Calculated properties

r2SCAN meta-GGA run on TaPt₆Cu₂ (P-31m) finished: ΔH_f = -0.31 eV per atom